First-principles data

layered hexagonal (held flat) Al0.75Sc0.25N with Si on 6.25% of the cation sites and compensating vacancies on 2.08% of the cation sites (clamped to the wurtzite phase's (0001) plane at -1% biaxial strain, one quasi-random Al32Sc12Si3N48 cell) was studied in r2SCAN+rVV10 (remark: not checked against measurements), where its unit-cell edge length a equals 3.180 Å and its c lattice parameter equals 4.558 Å.